{"compound": "bilayer of GaSe-type In2SeTe (Te-In-In-Se from the bottom) on GaSe-type In2SeTe (Se-In-In-Te from the bottom) midway between AbbA BccB and AbbA CaaC stacking", "system": "stacking sequence read from the bottom up, capital letters denote anions", "method": "optB86b-vdW", "remark": "not checked against measurements; sensitive to the choice of valence shells", "energy relative to AbbA BccB stacking [meV per unit cell]": 22.32, "interlayer spacing between the facing atomic planes [Å]": 3.431}